Formula	Symmetry	Theory	Result
Ba2FeV2O8(OH)	P21/m	r2SCAN+U	mean net atomic charge of Ba from Bader analysis 1.67 e; mean net atomic charge of Fe from Bader analysis 1.98 e; mean net atomic charge of V from Bader analysis 2.25 e; mean net atomic charge of O from Bader analysis -1.16 e; mean net atomic charge of H from Bader analysis 0.63 e
MoCr	Pm-3m	r2SCAN	stiffness coefficient c11 442 GPa; stiffness coefficient c12 116 GPa; stiffness coefficient c44 95.3 GPa
MoPt2	No. 71	r2SCAN	Mo 4d orbital occupancy per atom 5.2; centroid of the occupied Mo 4d PDOS (E_F = 0) -3.15 eV; Pt 5d orbital occupancy per atom 8.8; centroid of the occupied Pt 5d PDOS (E_F = 0) -4.11 eV
MgRuGa	No. 107	r2SCAN	reflectance dip wavelength 620 nm; reflectance at the dip 41 %
C8H7N3O2	No. 2	r2SCAN+rVV10 shifted to the HSE06 gap	photon energy at which the direct absorption coefficient reaches 1 μm⁻¹ 3.79 eV; calculated blueshift of the absorption onset from the bandgap 0.06 eV; photon energy at which the direct absorption coefficient reaches 10 μm⁻¹ 3.79 eV; absorption coefficient at 589 nm from direct transitions 0.00 per μm; ideal solar conversion efficiency of a 0.5 micron thick PV cell without phonon-assisted absorption 0.3 %
YGeSi	No. 63	r2SCAN	atomic volume 20.9 Å^3/atom
Y2Sc2Ge2N	No. 139	r2SCAN	magnetic moment per atom 0.12 Bohr magnetons per atom
Sr2RuCuN	No. 123	r2SCAN	intraband plasma frequency 4.39 eV; v_F,rms 6.62 ×10⁵ m/s; ρλ 17.6 ×10⁻¹⁶ Ω m²; minimum unscreened plasma frequency 2.32 eV; ω_p,max 6.86 eV; product of resistivity and electron mean free path along the most favourable axis 7.44 ×10⁻¹⁶ Ω m²
La6Zn5Sb	No. 65	r2SCAN	reflectivity at 450 nm 48 %; reflectivity at 550 nm 61 %; reflectivity at 633 nm 63 %; reflectivity at 650 nm 63 %
C9H3BrOS2	No. 2	r2SCAN+rVV10	m_h* along [1−10] 9.6 m_e; hole effective mass along a direction 9° from [11−1] 44 m_e
YCu2Ga	No. 194	r2SCAN	zz component of the Y electric-field-gradient tensor in its principal axis system -1.03 ×10²¹ V/m²; Y-site field-gradient asymmetry parameter 0.00; zz component of the Cu electric-field-gradient tensor in its principal axis system 1.47 ×10²¹ V/m²; Cu-site field-gradient asymmetry parameter 0.00; magnitude of C_Q(Cu) 7.80 MHz; highest zero-field quadrupole resonance frequency of the Cu nuclei 3.90 MHz
Tl2MgMnF6	Fm-3m	r2SCAN+U	maximum spin moment within an atomic sphere 4.30 μB
Rb2CdZn2O4	No. 12	r2SCAN	electron effective mass m* 0.35 m_e
Fr2TlAgI6	No. 225	r2SCAN+rVV10	real part of the dielectric function at 633 nm 2.4; ε″(633 nm) 1.7
La3Pd2Cu9	No. 71	r2SCAN	minimum Cu–Cu interatomic distance 2.51 angstrom; shortest Pd–Cu distance 2.63 angstrom; shortest La–Cu distance 2.93 angstrom
Zr2Ru5B4	No. 55	r2SCAN	atomic volume 11.9 Å^3/atom